crystal  space group  system  theory  remark  result
monoclinic Ga<sub>2</sub>AgCuW<sub>4</sub>  No. 6  biaxial ε<sub>∥</sub> = +3%, (001) plane  SevenNet-0 (machine-learned potential)  doubtful: it relaxed to a cell whose proportions differ from the given one's by over 8%  energy relative to the unstrained cell 18.36 meV/atom; mean in-plane stress, positive in tension 5.788 GPa
tetragonal GaHg<sub>2</sub>AgTe<sub>4</sub>  No. 121  biaxial ε<sub>∥</sub> = -2.25%, (001) plane  PBEsol+D3(BJ)  -  energy relative to the unstrained cell 5.199 meV/atom; mean in-plane stress, positive in tension -1.140 GPa
NaIn4I5  R-3m  +3.6% biaxial strain in the (0001) plane  PBEsol  -  energy relative to the unstrained cell 4.255 meV/atom; mean in-plane stress, positive in tension 0.486 GPa
rhombohedral Sn<sub>2</sub>Pb<sub>3</sub>SSe<sub>4</sub>  No. 160  -4.5% biaxial strain in (0001), no Poisson relaxation  r²SCAN  -  energy relative to the unstrained cell 46.40 meV/atom; mean in-plane stress, positive in tension -6.392 GPa
Na2CrO4  R-3  +1% biaxial strain in the (0001) plane, other dimensions held  PBEsol  -  energy relative to the unstrained cell 0.600 meV/atom; mean in-plane stress, positive in tension 0.613 GPa
tetragonal Cu<sub>2</sub>NiCo<sub>3</sub>  No. 99  biaxial ε<sub>∥</sub> = +1%, (001) plane  PET-OMat-S (machine-learned potential)  -  energy relative to the unstrained cell 1.331 meV/atom; mean in-plane stress, positive in tension 1.867 GPa
orthorhombic Zn<sub>4</sub>Ag<sub>3</sub>CuLi  No. 44  biaxial ε<sub>∥</sub> = +0.5%, (010) plane  PET-OMat-S (machine-learned potential)  -  energy relative to the unstrained cell 0.296 meV/atom; mean in-plane stress, positive in tension 0.631 GPa
H-type lanthanum disilicate  -  uniaxially strained by +0.8% along [010]  MACE-MPA-0 (machine-learned potential)  -  energy relative to the unstrained cell 0.384 meV/atom; uniaxial stress, positive in tension 1.118 GPa
monoclinic ordered Cu<sub>2</sub>Zn<sub>0.5</sub>Hg<sub>0.5</sub>SnSe<sub>3</sub>Te  No. 8  uniaxially strained by +3% along [010]  r²SCAN  -  energy relative to the unstrained cell 3.841 meV/atom; uniaxial stress, positive in tension 1.662 GPa
PtLi8  I4/mmm  -1.2% biaxial strain in the (001) plane  PET-OMAD-S (machine-learned potential)  -  energy relative to the unstrained cell 0.591 meV/atom; mean in-plane stress, positive in tension -0.466 GPa
rhombohedral TiV<sub>4</sub>C<sub>5</sub>  No. 166  biaxial ε<sub>∥</sub> = -2%, (0001) plane  PET-OMAD-S (machine-learned potential)  -  energy relative to the unstrained cell 11.88 meV/atom; mean in-plane stress, positive in tension -10.90 GPa
trigonal TcCs<sub>2</sub>F<sub>6</sub>  No. 164  +1.5% [1-100]/[0001] shear strain  r²SCAN  -  energy relative to the unstrained cell 0.193 meV/atom; shear stress 0.212 GPa
AgHF2  P63/mmc  +0.8% biaxial strain in the (0001) plane  r²SCAN  -  energy relative to the unstrained cell 0.096 meV/atom; mean in-plane stress, positive in tension 0.143 GPa
tetragonal CuAg<sub>4</sub>Ba<sub>2</sub>Ge<sub>3</sub>  No. 115  +1.5% biaxial strain in (001), no Poisson relaxation  PET-OMAD-S (machine-learned potential)  -  energy relative to the unstrained cell 3.823 meV/atom; mean in-plane stress, positive in tension 1.798 GPa
orthorhombic MgCaSr<sub>2</sub>Cl<sub>8</sub>  No. 65  biaxial ε<sub>∥</sub> = +1%, (100) plane  PBEsol  -  energy relative to the unstrained cell 0.866 meV/atom; mean in-plane stress, positive in tension 0.699 GPa
C14 TiCr2  P63/mmc  -3% biaxial strain in the (0001) plane, other dimensions held  PET-OMat-S (machine-learned potential)  -  energy relative to the unstrained cell 35.06 meV/atom; mean in-plane stress, positive in tension -15.19 GPa